First-principles data

DFT (PBEsol) predicts that Sr7TaO8 (Fmm2) (close pair) has a shortest Ta–Ta distance of 2.848 Å.
DFT (r2SCAN) predicts that Y7TaIr6Au2 (I4/mmm, no. 139) (middle pair) has a shortest Ta–Ta distance of 4.148 Å.